When L12 FeCu3 (Pm-3m) is calculated with DFT (PBEsol) (remark: not the ground state), the net magnetic moment is 0.6 μB per atom. When Fe2Al3 (P-3m1) is calculated with optB88-vdW (remark: not the ground state), the net magnetic moment is 0.7 μB per atom. We ran r2SCAN meta-GGA on TiPtS3Se (P3m1) and found that its net magnetic moment is 0.1 μB per atom. When nickel tungstate (NiWO4) (P2/c) (+1.5% biaxial strain in the (010) plane, other dimensions held) is calculated with B1WC (remark: not the ground state), the net magnetic moment is 0.3 μB per atom. We ran r2SCANh on gadolinium oxide (Gd2O3) (R-3c) and found that its net magnetic moment is 2.8 μB per atom. When Co4HfGa3 (Im-3m) is calculated with HSE12, the net magnetic moment is 0.7 μB per atom. We ran r2SCAN+D3(BJ) on Cu2SnGeO6 (Pmm2) (remark: not the ground state) and found that its net magnetic moment is 0.2 μB per atom. We ran rVV10 on Mo2SSe2Te (P3m1) (on the lattice of Hf2SSe2Te) and found that its net magnetic moment is 0.7 μB per atom. We ran DFT-LDA on ZrV2S4Se2 (P-3m1) (-2.25% biaxial strain in the (0001) plane) and found that its net magnetic moment is 0.1 μB per atom. When PdPtNi2 (P4/mmm) is calculated with r2SCAN meta-GGA, the net magnetic moment is 0.6 μB per atom. We ran r2SCAN+rVV10+SOC on ZrVSe2Te2 (P3m1) and found that its net magnetic moment is 0.2 μB per atom. We ran HISS on VSn3S5Se3 (Pm) and found that its net magnetic moment is 0.1 μB per atom. We ran rVV10 on Co2Ni3Ag (P4/mmm) (-0.75% biaxial strain in the (001) plane) and found that its net magnetic moment is 0.9 μB per atom. When Ca2MgVO4 (Cmmm) is calculated with r2SCAN-L (remark: not the ground state), the net magnetic moment is 0.4 μB per atom. We ran DFT (PBEsol) on K2AuCoO4 (Pm) and found that its net magnetic moment is 0.0 μB per atom. We ran DFT (PBEsol) on RbFeTe2 (C2/c) and found that its net magnetic moment is 0.0 μB per atom.